Calculated properties

## gaseous TiOCl2, name: dichlorooxotitanium
ωB97M-V without VV10//ωB97X-D3(BJ) results
μ: 0.58 D

## gaseous SeEtF, name: ethylfluoroselenium
ωB97M-V without VV10//ωB97X-D3(BJ) results
μ: 2.54 D

## gaseous SiMe(OEt), name: ethoxo(methyl)silicon
ωB97M-V without VV10//ωB97X-D3(BJ) results
μ: 0.82 D

## gaseous InF3(PH3)
PBE0-D3(BJ) results
electric dipole moment: 6.39 D
E(HOMO): -9.78 eV
calculated H-L gap: 7.81 eV
zero-point vibrational energy: 83.2 kJ mol⁻¹
standard molar entropy at 298 K: 392 J/(mol K)
wavenumber of the strongest IR-active mode in the harmonic approximation: 599 cm⁻¹

## gaseous SrBr2
PBE0-D3(BJ) results
electric dipole moment: 3.68 D
E(HOMO): -7.58 eV
calculated H-L gap: 5.38 eV
zero-point vibrational energy: 2.6 kJ mol⁻¹
standard molar entropy at 298 K: 328 J/(mol K)
wavenumber of the strongest IR-active mode in the harmonic approximation: 246 cm⁻¹

## C–Ba pair (neutral atoms, isolated), lowest state found, a positive value means Ba is the positive end of the dipole
scalar-relativistic r²SCAN results
electric dipole moment μ(r = 1.6 Å): 6.20 D
electric dipole moment μ(r = 1.8 Å): 6.92 D
electric dipole moment μ(r = 2 Å): 6.95 D

## Al–Cr pair (neutral atoms, isolated), lowest state found, a positive value means Cr is the positive end of the dipole
scalar-relativistic r²SCAN results
electric dipole moment μ(r = 1.6 Å): 3.03 D
electric dipole moment μ(r = 1.8 Å): 1.20 D
electric dipole moment μ(r = 2 Å): 1.59 D
electric dipole moment μ(r = 2.2 Å): 1.87 D
electric dipole moment μ(r = 2.4 Å): 1.33 D

## gaseous ZnCl
ωB97X-D3(BJ) results
dipole moment μ: 2.84 D